| crystal | symmetry | system | theory | calculated Eg [eV] |
|---|---|---|---|---|
| Y4CGe2 | I4/mmm, no. 139 | - | HSE06 hybrid DFT | 0.0 |
| MgHg4Zn3S8 | P3m1, no. 156 | - | HSE06 hybrid DFT | 1.5 |
| Ge2H6O2S | Cmcm, no. 63 | uniaxial [010] strain of -0.75% | rVV10 | 2.6 |
| PdCN2 | P63/mmc, no. 194 | - | PBEsol+DMFT | 0.0 |